Calculations on the point defect Y$_{\mathrm{Sr}}$ in Pd$_7$ScSr$_2$P$_3$ [I$\bar{4}$m2] (site fraction 1/4) with PBEsol yield a substitutional energy of -0.88 eV. With r2SCAN, we obtain for the neutral point defect v$_{\mathrm{Cu}}$ (6-fold site) in Ga$_5$Cu$_6$Hf$_3$ [C2/m] (supercell size: 28 atoms) an electronic density of states near the Fermi level (within about 0.4 eV) of 0.344 states/eV per atom. With r2SCAN, we obtain for the neutral point defect Mo$_{\mathrm{Pt}}$ in PtRhMo$_2$ [P4/mmm] (supercell size: 32 atoms) an average outward movement of the atoms coordinating the defect site of -0.007 Å and a max. displacement of host atoms of 0.033 Å. Calculations on the point defect Ga$_{\mathrm{Hg}}$ in ordered Cd$_{0.5}$Hg$_{0.25}$Zn$_{0.25}$Te [R3m] (site fraction 1/4) with optB88-vdW (remark: doubtful: it includes the strain energy of another functional's geometry) yield a substitutional energy of -0.09 eV. With HSE06, we obtain for D019 Co$_3$W [P6$_3$/mmc] an electronic density of states near the Fermi level (within about 0.4 eV) of 0.357 states/eV per atom, a DOS spin polarization near E$_F$ of 12.43 % and a max. atomic spin moment m$_s$ of 1.109 μB. With PET-OMat-S+D3(BJ) (machine-learned potential), we obtain for the point defect Br$_{\mathrm{Cl}}$ in Y$_2$H$_2$ClI$_3$ [P3m1] (site fraction 1/4) a substitutional energy of 0.46 eV. With MS0, we obtain for the BiLaO$_3$(0001) surface [R$\bar{3}$] (film 9.9 angstroms in thickness) (remark: doubtful: it includes the strain energy of another functional's geometry) an E$_{surf}$ of 0.97 J m⁻². With LDA, we obtain for the neutral point defect v$_{\mathrm{Si}}$ (site 2 of 5) in ordered Ge$_{0.2}$Si$_{0.8}$ [I$\bar{4}$m2] (50-site supercell, μ_Si at the Si-rich limit) (remark: doubtful: it includes the strain energy of another functional's geometry) a defect formation enthalpy ΔH$_f$ of 3.94 eV. Calculations on the Fe$_3$As(10$\bar{1}$0) surface [P6$_3$/mmc] (film 4.3 angstroms in thickness) with PBEsol yield a mean NN distance of 2.401 Å, a z$_{max}$ − z$_{min}$ of the slab's atomic positions of 3.001 Å and a shortest interatomic distance d$_{min}$ of 2.364 Å. Calculations on the neutral point defect Ga$_{\mathrm{P}}$ (site 1 of 6) in AlGa$_2$P$_3$ [P3m1] (supercell size: 36 atoms) with PBEsol yield a total spin moment per cell of 0.004 μB and a max. atomic spin moment m$_s$ of 0.001 μB. With PET-OMat-S (machine-learned potential), we obtain for the neutral point defect Ti$_{\mathrm{V}}$ in V$_2$TiHf$_2$S$_{10}$ [P$\bar{3}$m1] (45-atom cell, μ$_i$ = μ$_i$(pure element)) (remark: doubtful: it includes the strain energy of another functional's geometry) a defect formation enthalpy ΔH$_f$ of -1.46 eV. With HSE03, we obtain for S [C2221] a reciprocal of the direction-averaged inverse hole effective mass of 1.094 m_0.